Computed values

Crystal, Space group, System, Theory, Remark, Result
Co3Rh, "Cmmm, no. 65", -, DFT-PBEsol, -, net spin moment 1.45 μ_B/atom
D03 Fe3Ga, "Fm-3m, no. 225", -, PET-OMat-S (machine-learned potential), without LO-TO splitting, highest optical phonon frequency at Γ 267 cm-1
AuCl4Sc, "C2/m, no. 12", under an applied pressure of 6 GPa, PBE+D3(BJ), -, minimum optical phonon frequency ω_min at the Γ point (imaginary modes negative) -44.60 cm-1
cubic perovskite O3PbTi, -, -, DFT-PBEsol, doubtful, minimum optical phonon frequency ω_min at the Γ point (imaginary modes negative) -149.3 cm-1